DFT results

- TiGeO4 (space group I41md), B substituting for Ge, 1 in 8: GGA-PBEsol calculated widest band gap in the vicinity of the Fermi level 1.560 eV, calculated E_gap (HOMO-LUMO) 0.000 eV
- Al2SiS (space group I-42d): DD-r²SCANH calculated widest band gap in the vicinity of the Fermi level 1.946 eV, calculated E_gap (HOMO-LUMO) 1.946 eV